At the r²SCAN level, Ta2Co (I4/mcm) (+1.6% uniaxial strain along [001], other dimensions held) shows a calculated band gap of 0.00 eV. As measured, unstrained Ta2Co (C16, I4/mcm) has a band gap of 0 eV (a metal, no gap).
According to r²SCAN, cinnabar CdTe (P3121) has a calculated band gap of 0.58 eV. Measurements on CdTe (cubic, F-43m) find a band gap of 1.45 eV.